Calculated properties

WTiC2 (tungsten titanium carbide) (space group No. 187), (11-20)-oriented surface, film thickness 7.2 Å
functional: RPBE
calculated band gap: 0.00 eV

AgCuCl2 (silver copper chloride) (space group No. 156), (11-20)-oriented surface, film thickness 3.9 Å
functional: HSEsol
calculated band gap: 2.96 eV

ordered In0.5Ga0.5Se, two-dimensional structure
functional: hybrid DFT (HSE06)
calculated band gap: 2.13 eV

Ti-Cu-Al compound TiCuAl2 (space group No. 123), (110)-oriented surface, film thickness 4.0 Å
functional: DFT-PBE
calculated band gap: 0.00 eV